Computed values

1. orthorhombic Sb<sub>2</sub>Se<sub>3</sub> (No. 62), Al interstitial defect: HSE06 hybrid DFT (remark: this charge state isn't settled) distance from the Al atom to its nearest neighbour, Se (charge +3) 2.36 Å, distance from the Al atom to its nearest neighbour, Se (charge +1) 2.36 Å